{"formula": "clean (0001) surface of ruthenium", "case": "reaction [C2H5O]* + Ru(dmbd)(CO)3 → [C2H5O]Ru(dmbd)(CO)2* + CO (Ru(dmbd)(CO)3 = tricarbonyl(2,3-dimethylbutadiene)ruthenium) at a full inhibitor layer of ethanol (bound by EtOH → C2H5O* + ½ H2; 5.7 per nm²), lateral cell area: 1.57 nm²", "xc": "rev-vdW-DF2//r2SCAN+rVV10", "remark": "not checked against measurements; other bonds change too", "ΔE_rxn (separated reactants → adsorbed products) [eV]": 1.39}